Computed values

hybrid DFT (HSE06) predicts that SnPt2GeSe2 (#4) (-4.5% biaxial strain parallel to (001)) has a cell length a of 5.881 angstrom, a b-axis length of 5.853 angstrom, a lattice parameter c of 6.392 angstrom, a mass density of 11.17 g/cc, a mean NN distance of 2.464 angstrom and a minimum first-shell distance around Pt of 2.439 angstrom. mTASK gives NiCo3 (#187) (under an applied pressure of 8 GPa) a magnetic moment per atom of 1.6 μB per atom. DFT-PBEsol predicts that L21 GaCo2Fe (under an applied pressure of 6 GPa) has a magnetic moment per atom of 1.2 μB per atom. As measured, GaCo2Fe (Fm-3m) at ambient pressure has a saturation moment per atom of 1.29 μB. r²SCAN+rVV10 gives Ga2MnS2Se2 (#1) a magnetic moment per atom of 0.7 μB per atom. hybrid DFT (HSE06) gives GaW2C (#160) a lowest optical phonon frequency at Γ (imaginary shown as negative) of 109.5 cm^-1. PBEsol+DMFT predicts that TiWO4 (#109) has a calculated band gap Eg of 0.0 eV. MS2 gives Ti2GeSiO8 (I-4) a calculated band gap Eg of 3.0 eV. DFT-PBEsol predicts that La4BiTe3 (Cmmm) has a cell volume per atom of 33 Å^3/atom.